Within PBEsol on HSE06 geometries, Mn_Si in 3C-SiC (3C polytype, charge 0, spin 3/2, about Cs symmetry, nucleus: Si with 4 C at 1.88 to 1.89 Å, 3.09 Å from the atom with the most spin, mean of 2 alike, the higher in isotropic coupling's size of 2 such) is found to have a net spin on the atom (in its Voronoi cell) of 0.018 electrons.
The (La_Hf + C_O) complex in m-HfO2 (charge 0, spin 1/2, on the O site with 4 Hf at a mean 2.20 Å, about C1 symmetry, nucleus: Hf with 6 O at 2.02 to 2.21 Å and 1 C at 2.49 Å, 2.49 Å from the atom with the most spin) was studied in r²SCAN on HSE06 geometries, where its net spin on the atom (in its Voronoi cell) equals 0.058 electrons.
Within DFT-HSE06, the (Ga_Si + Au_Si) complex in diamond cubic Si (charge -1, spin 1/2, about Cs symmetry, nucleus: Si with 4 Si at 2.36 Å, 3.83 Å from the atom with the most spin, mean of 2 alike) is found to have a net spin on the atom (in its Voronoi cell) of 0.032 electrons, a net s spin on the atom (in its PAW sphere) of 0.003 electrons, a net p spin on the atom (in its PAW sphere) of 0.012 electrons and a net d spin on the atom (in its PAW sphere) of 0.001 electrons.
F on O's site next to Y on Zr's site in HfZrO4 [Pc] (polar orthorhombic phase, Hf and Zr in alternate (001) planes, charge +1, spin 1/2, on the O site with 1 Hf and 2 Zr at a mean 2.11 Å, about C1 symmetry, nucleus: Hf with 7 O at 2.04 to 2.22 Å, 2.17 Å from the atom with the most spin) was studied in DD-PBE0 on HSE06 geometries (remark: a lower, rearranged state exists), where its net spin on the atom (in its Voronoi cell) equals -0.017 electrons.